{"formula": "amorphous InGaZnO4 quenched at 3 K/ps", "case": "O atom (bonded to 1 In, 1 Ga and 1 Zn; 3.60 Å from the defect) at interstitial H (charge -1; as H on metal; nearest metals In at 1.9 Å, In at 2.0 Å, Ga at 2.7 Å, Ga at 2.8 Å and Zn at 3.0 Å)", "xc": "LAK on r2SCAN geometries", "remark": "such values missed their lab check; a learned potential made the glass; usually not the lowest form at this charge", "¹⁷O NMR quadrupolar coupling parameter C_Q [MHz]": 5.30}
{"formula": "a-In–Ga–Zn–O with cation ratio In:Ga:Zn = 1:2:1", "case": "O atom (bonded to 1 Ga and 2 Zn; to 2 Ga and 1 Zn without the defect; 3.40 Å from the defect) at interstitial H (charge +1; as a hydroxyl; nearest metals Ga at 2.4 Å, Ga at 2.4 Å, Ga at 2.7 Å, Ga at 2.8 Å and Ga at 3.2 Å)", "xc": "LAK on r2SCAN geometries", "remark": "such values missed their lab check; a learned potential made the glass; includes a lasting rearrangement of the glass", "¹⁷O NMR quadrupolar coupling parameter C_Q [MHz]": -2.91}